Simulation summary

Within GGA-PBEsol, the band of the Si-N stretch of NH2 bonded to Hf and Si (mixed with the motion of the slab's own bonds; one mode per cell) at the reacting site after the step N-H* + Hf(NEtMe)4 → N-Hf(NEtMe)3* + HNEtMe on α-cristobalite SiO2(101) surface with 4.9 NH2/nm² (1.6 nm² cell) (remark: not checked against measurements; one of several forms of this termination; the product may have lower forms; less sure, as it couples to atoms that were held; rough, from few k-points) is found to have an IR intensity per cell summed over both in-plane directions of 180 km/mol.

The band of the antisymmetric B-Cl stretch of Cl bonded to B (one mode per cell) at the reacting site after the step Si-H* + BCl3 → Si-BCl2* + HCl on 2×1-reconstructed (100) face of silicon with one hydrogen atom chemisorbed on every dimer atom (1.2 nm² cell) was studied in GGA-PBEsol (remark: not checked against measurements; the product may have lower forms; rough, from few k-points), where its IR intensity per cell summed over both in-plane directions equals 230 km/mol.

Within r²SCAN+rVV10, the band of the antisymmetric N-H stretch of weakly hydrogen-bonded NH2 bonded to Si (one mode per cell) at the reacting site before the step N-H* + SiH2I2 → N-SiH2I* + HI on β-Si3N4(0001) with 6.0 NH2/nm² and 6.0 NH/nm² (1.5 nm² cell) (remark: not checked against measurements) is found to have an IIR per cell (E ⊥ surface) of 3.7 km/mol.

The band of the wag of SiH2 bonded to C and Ge (mixed with the rock of CH3 bonded to Si; Si-C stretch of CH3 bonded to Si; one mode per cell) at the reacting site after the step SiH3CH3(g) → SiH2CH3* + H* (at two bonded surface atoms (bare Ge and bare Ge)) on otherwise H-covered Ge(110) (1.4 nm² cell) was studied in GGA-PBEsol (remark: not checked against measurements; the product may have lower forms), where its IIR per cell (E ⊥ surface) equals 12 km/mol.

Within GGA-PBEsol, the band of the rock of CH3 bonded to Si (mixed with the antisymmetric Si-C stretch of CH3 bonded to Si; the 3rd highest in wavenumber of 3 such; 3 modes per cell) at the reacting site after the step SiMe3(NMe2) → SiMe3* + NMe2* on clean (-111) facet of m-HfO2 (1.3 nm² cell) (remark: not checked against measurements; the product may have lower forms) is found to have an IIR per cell (E ⊥ surface) of 0.2 km/mol.